[PW91] WVS4, freestanding sheet (remark: doubtful: it includes the strain energy of another functional's geometry): ΔEf = -0.9 eV atom⁻¹
[PBEsol] Li2SbAsO6 [R3]: volume per atom = 11 A^3/atom